{"compound": "Ti25Pd27Sn26", "space_group": "R3, #146", "method": "r²SCAN", "ρ [g/cc]": 7.74, "E_compound − E_competing phases [meV/atom]": 39, "cohesive energy [eV atom⁻¹]": 4.60, "density of states at the Fermi energy [per eV per atom]": 0.46}
{"compound": "VMoAl3Si", "space_group": "C2, #5", "method": "r²SCAN", "ρ [g/cc]": 4.85, "E_compound − E_competing phases [meV/atom]": 139, "cohesive energy [eV atom⁻¹]": 4.57, "density of states at the Fermi energy [per eV per atom]": 0.26}
{"compound": "H7Si14C14O3", "space_group": "R-3", "method": "r²SCAN", "ρ [g/cc]": 2.65, "E_compound − E_competing phases [meV/atom]": 54, "cohesive energy [eV atom⁻¹]": 5.74}
{"compound": "MgGa2Te2Se2", "space_group": "C2, #5", "method": "r2SCAN+rVV10", "ρ [g/cc]": 4.80, "E_compound − E_competing phases [meV/atom]": 36, "cohesive energy [eV atom⁻¹]": 3.35}
{"compound": "GdGe26Si26Sb", "space_group": "R3m, #160", "method": "r²SCAN", "ρ [g/cc]": 4.10, "E_compound − E_competing phases [meV/atom]": 92, "cohesive energy [eV atom⁻¹]": 4.20}
{"compound": "CdZn2Te3", "space_group": "Cc, #9", "method": "r2SCAN+rVV10", "ρ [g/cc]": 5.75, "E_compound − E_competing phases [meV/atom]": 5, "cohesive energy [eV atom⁻¹]": 2.56}
{"compound": "KSc2B2O2", "space_group": "R-3m, #166", "method": "r2SCAN+rVV10", "ρ [g/cc]": 3.62, "E_compound − E_competing phases [meV/atom]": 92, "cohesive energy [eV atom⁻¹]": 6.02, "density of states at the Fermi energy [per eV per atom]": 0.18}
{"compound": "RbSc13Hf6S32", "space_group": "P2/m, #10", "method": "r2SCAN+rVV10", "ρ [g/cc]": 3.81, "cohesive energy [eV atom⁻¹]": 5.78}
{"compound": "Ti2CrSi6", "space_group": "C222, #21", "method": "r²SCAN", "ρ [g/cc]": 4.41, "E_compound − E_competing phases [meV/atom]": 61, "cohesive energy [eV atom⁻¹]": 4.93, "density of states at the Fermi energy [per eV per atom]": 0.23}
{"compound": "TiCuGe", "space_group": "Pnma, #62", "method": "r²SCAN", "ρ [g/cc]": 7.09, "cohesive energy [eV atom⁻¹]": 4.61, "density of states at the Fermi energy [per eV per atom]": 0.596}
{"compound": "PdPtTe3", "space_group": "P2_1/m, #11", "method": "r2SCAN+rVV10", "ρ [g/cc]": 9.52, "E_compound − E_competing phases [meV/atom]": 43, "cohesive energy [eV atom⁻¹]": 3.98, "density of states at the Fermi energy [per eV per atom]": 0.41}
{"compound": "indium(III) selenide", "space_group": "I4_1/amd, #141", "method": "r2SCAN+rVV10", "ρ [g/cc]": 5.71, "E_compound − E_competing phases [meV/atom]": -25, "cohesive energy [eV atom⁻¹]": 3.35, "experiment": "In2Se3 (phase not stated): density 5.7 g/cm³, cohesive energy 3.05 eV per atom (heats of formation)"}
{"compound": "ZrIBr2", "space_group": "C2, #5", "method": "r2SCAN+rVV10", "ρ [g/cc]": 4.77, "E_compound − E_competing phases [meV/atom]": 37, "cohesive energy [eV atom⁻¹]": 3.96}
{"compound": "W3MoC4", "space_group": "P-6m2, #187", "method": "GGA-PBEsol", "ρ [g/cc]": 14.08, "E_compound − E_competing phases [meV/atom]": 1, "density of states at the Fermi energy [per eV per atom]": 0.17}
{"compound": "CuCdSCl", "space_group": "Pmmn, #59", "method": "r2SCAN+rVV10", "ρ [g/cc]": 4.67, "E_compound − E_competing phases [meV/atom]": 106, "cohesive energy [eV atom⁻¹]": 3.16}
{"compound": "CsLa2Y2Te5", "space_group": "R-3m, #166", "method": "r2SCAN+rVV10", "ρ [g/cc]": 5.87, "cohesive energy [eV atom⁻¹]": 4.76, "density of states at the Fermi energy [per eV per atom]": 0.477}